Simulation summary

BaPtBi3 (I4mm), wavelength: 633, thickness: 10; DFT-PBEsol; smallest eigenvalue of the plasma frequency tensor: 2.70 eV; intermediate principal plasma energy normalized to the largest: 1; R(633 nm): 58 %; localised surface plasmon Q factor (−ε_1/ε_2) for 633 nm light: 0.25; perceptual lightness L*: 78; a* (redness/greenness): 4
tetragonal BaMn2Bi2 (I4/mmm, No. 139); DFT-r2SCAN; net spin moment: 0.00 μB/atom
CuAlSi2As4 (I-4), temperature: 300; Boltzmann equation in PET-MAD (on a structure that the potential relaxed and DFT didn't); mean phonon thermal conductivity κ_ph at 300 K from the Peierls-Boltzmann equation with a learned interatomic potential: 23.10 W/m-K; κ_L along the highest-κ_L direction (BTE, MLIP, 300 K): 23.80 W/m-K; LTC in the most thermally resistive direction at 300 K from the phonon Boltzmann equation with MLIP force constants: 21.6 W/m-K; highest-to-lowest directional ratio of lattice thermal conductivity κ_l at 300 K obtained by solving the BTE with a machine learning potential (MLP): 1.10; κ_L,avg (300 K, isotopically pure, BTE, MLIP): 23.40 W/m-K; phonon ⟨Γ/ω⟩ at 300 K (MLIP, BTE): 0.6 %
rhombohedral Ba3N2 (R-3c, No. 167); r2SCAN+rVV10; ΔH_f: -0.57 eV per atom; vs experimental value: Ba3N2 (phase not stated): formation enthalpy = -86.9 kcal/mol (298 K)
trigonal Ba2TiTaS6 (P-3m1, No. 164); r2SCAN+rVV10; net spin moment: 0.00 μB/atom
orthorhombic Sr3SnSe2S2 (Fmm2, No. 42); DFT-r2SCAN; electron effective mass in the lightest direction: 0.15 m_e; largest principal value of the conduction-band effective mass tensor: 4.70 m_e; m*_DOS,e: 0.55 m_e; splitting between the lowest and next conduction bands at the conduction band minimum: 0.29 eV; minimum CB to CB+1 separation ΔE_min around the CBM: 0.03 eV; magnitude of the exchange splitting of the conduction band edge: 0.00 eV
hexagonal K3Ba2Cu2 (P-6m2, No. 187); DFT-PBEsol; average volume per atom: 47.9 Å³/atom
hexagonal BaYSi4 (P6/mmm, No. 191); DFT-PBE; average volume per atom: 22.1 Å³/atom
YAlGe (Cmcm); PBEsol, quasi-harmonic to first order; direction-averaged linear CTE at 300 K from PBEsol: 12.5 ×10⁻⁶ K⁻¹; PBEsol mean coefficient of linear thermal expansion (CLTE) between 300 and 1000 K: 13.1 ×10⁻⁶ K⁻¹; thermodynamic Gruneisen parameter γ_th from PBEsol at T = 300 K: 1.64
CaZr(BO3)2 (R-3); DFT-r2SCAN; ΔH_f: -3.17 eV per atom
monoclinic AlTeI (P2_1/c, No. 14); DFT-r2SCAN; conduction-band effective mass: 0.93 m_e
orthorhombic PbLuInS4 (Pnma, No. 62), start: r²SCAN; G0W0 from r2SCAN; minimum direct band gap E_g (G0W0 on r2SCAN): 2.84 eV; minimum direct gap minus fundamental gap from G0W0 on top of r2SCAN: 0.40 eV
trigonal ScGa3Al2 (P-3m1, No. 164); DFT-r2SCAN; solar absorptivity of a planar surface: 22 %; localised surface plasmon Q factor (−ε_1/ε_2) for 633 nm light: 0.69; R(633 nm): 77 %; visible light transmittance of a film 10 nm thick: 10 %; ΔR between polarizations at 633 nm: 1 points; intermediate principal plasma energy normalized to the largest: 1
TlF-I (P4/nmm, No. 129); a fit to the RPA's screening (on r2SCAN's bands); range-separation parameter: 1.21 Å⁻¹
MgAgBi (F-43m); isotropic Eliashberg theory in PBEsol; isotropic Eliashberg T_c: 0.0 K
LiCuSe (F-43m); a learned potential, Reuss's bound at 300 K, on a structure that the potential relaxed and DFT didn't; K_R (300 K, MLIP): 55.4 GPa